Calculated properties

We ran DFT-r2SCAN on CsHg2TlTe2Se2 (C2) (remark: doubtful: two programs disagree under PBEsol) and found that its R at 589 nm is 32.20 %, its index of refraction n for 589 nm light is 3.316 and its k at 589 nm is 0.967.
We ran DFT-PBEsol on CaSb (P63/mmc, hexagonal) and found that its R at 589 nm is 16.12 %, its index of refraction n for 193 nm light is 1.103 and its k at 193 nm is 2.327.
We ran rev-vdW-DF2 on ordered Al0.5Ga0.5In3N3As (Cm, monoclinic) and found that its R at 589 nm is 27.84 %, its index of refraction n for 589 nm light is 3.131, its k at 589 nm is 0.541, its index of refraction n for 193 nm light is 1.873 and its k at 193 nm is 1.773.
We ran DFT-PBEsol on HfTaZr (P3m1, trigonal) and found that its R at 589 nm is 58.62 %, its index of refraction n for 589 nm light is 2.405, its k at 589 nm is 3.414, its index of refraction n for 193 nm light is 1.192 and its k at 193 nm is 2.530.
When the neutral point defect V_B (site 1 of 3) in Ta2NbMoB4 (Amm2, orthorhombic) (supercell of 24 atoms) is calculated with DFT-PBEsol, the R at 589 nm is 52.91 %, the index of refraction n for 589 nm light is 3.266, the k at 589 nm is 3.089, the index of refraction n for 193 nm light is 1.896 and the k at 193 nm is 2.258.
When Sc2Pt4Zn3 (C2/m, monoclinic) is calculated with rSCAN, the R at 589 nm is 55.77 %, the index of refraction n for 589 nm light is 3.022, the k at 589 nm is 3.340, the index of refraction n for 193 nm light is 1.569 and the k at 193 nm is 2.171.
We ran DFT-PBEsol on the point defect Tl_Pb in galena (PbS) (1 out of 16) and found that its R at 589 nm is 48.95 %, its index of refraction n for 589 nm light is 4.911, its k at 589 nm is 1.882, its index of refraction n for 193 nm light is 0.991 and its k at 193 nm is 1.616.
When WPd2Au2 (Cm, monoclinic) is calculated with DFT-PBEsol, the R at 589 nm is 60.21 %, the index of refraction n for 589 nm light is 5.001, the k at 589 nm is 3.776, the index of refraction n for 193 nm light is 1.350 and the k at 193 nm is 1.855.